Computed values

At the r2SCAN+rVV10 level, Co_4/F-TiN(111) (full F layer on the next N sites) (lowest form found, unreacted with the surface) (remark: this method missed its lab check; rests on an intact structure that is metastable against reacting with the surface; an idealized termination; the reference is hcp Co, though this method puts fcc lower) shows a formation energy per atom relative to the bulk metal of 2.87 eV. According to DFT (r2SCAN), an O atom (bonded to 3 In at 2.08 to 2.16 Å) in In2O3 in the amorphous phase (defect-free, quenched sample 1) (remark: such values missed their lab check; a learned potential made the glass) has a C_Q (e²qQ/h) of ¹⁷O of 3.91 MHz and a quadrupolar asymmetry parameter η_Q of 0.19. At the HSE06 on r2SCAN geometries level, an O atom (bonded to 1 In and 3 Zn at 1.91 to 2.09 Å) in amorphous In-Zn mixed oxide with a molar In-to-Zn ratio of 1:2 (defect-free, quenched sample 2) (remark: such values missed their lab check; a learned potential made the glass) shows a C_Q (e²qQ/h) of ¹⁷O of 2.45 MHz. At the harmonic transition-state theory on optB88-vdW//rev-vdW-DF2 level, the reaction IrF* → Ir* + F* on Ir(211) precovered with 5.5 F per nm² (1.09 nm² cell) (remark: the same calculation in rev-vdW-DF2 missed its lab check on clean surfaces' barriers; the barrier may be too high, as the path starts above the reactants' lowest state; may be too fast, as any rise to the separated fragments isn't counted) shows a log₁₀ of the forward rate constant k_f (s⁻¹) at 200 °C of -4.3, a log₁₀ of the forward rate constant k_f (s⁻¹) at 300 °C of -1.4 and a log₁₀ of the forward rate constant k_f (s⁻¹) at 400 °C of 0.6.